First-principles data

formula & space group & system & theory & remark & result \\
\hline
HfZrCS & R3m & neutral missing C atom (v$_{\mathrm{C}}$), simulation box of 28 atoms & hybrid DFT (HSE06) & - & average DOS within approximately ±0.4 eV of the Fermi level 0.272 states/eV per atom \\
FePd3 & I4/mmm & - & PET-OMat-S (machine-learned potential) & - & cell volume per atom 14.7 A^3/atom \\
Ir$_{3}$Cu & P4/mmm & Rh at the Ir position (Rh$_{\mathrm{Ir}}$) (next to 12 Ir), with 16.7% rhodium & DFT (r2SCAN) & - & a-axis lattice constant 2.708 Å; unit-cell edge length c 7.388 Å; average nearest-neighbor distance at the 12-coordinate dopant site 2.687 Å; relative change in mean atomic volume -0.485 % \\
alpha-TiAu & - & Pb at the Ti position (Pb$_{\mathrm{Ti}}$), 1 out of 16 & DFT (r2SCAN) & - & average DOS within approximately ±0.4 eV of the Fermi level 0.562 states/eV per atom \\
HfTaSe$_{3}$Te & P3m1 & neutral Ta-on-Hf antisite defect (Ta$_{\mathrm{Hf}}$), simulation box of 24 atoms & DFT (LDA) & - & average DOS within approximately ±0.4 eV of the Fermi level 0.453 states/eV per atom \\
Mg$_{2}$CdZnS$_{4}$ & I$\bar{4}$2m & Ag at the Cd position (Ag$_{\mathrm{Cd}}$), 1 out of 5 & DFT (r2SCAN) & - & substitution energy E$_{sub}$ 2.41 eV \\
Ir2CuAl4 & R-3m & (0001) surface, 13.3 Å film & DFT (PBEsol) & doubtful: the k-mesh, or the interpolation on it, may be too coarse & average DOS within approximately ±0.2 eV of the Fermi level 0.250 states/eV per atom \\
W2NCl8 & P-1 & F substituting for Cl (site 4 of 4), 1 in 24 & hybrid DFT (HSE06) & doubtful: it includes the strain energy of another functional's geometry & substitution energy E$_{sub}$ -2.08 eV \\